First-principles data

When O at an interstitial site (O_i) in TiSi (titanium monosilicide) (space group Pnma) (another low-energy site, O with 4 Ti and 2 Si neighbors, 1.91 Å from the nearest ideal Ti lattice position) is calculated with r²SCAN, the minimum O-Ti distance is 1.98 Å and the minimum O-Si distance is 2.45 Å.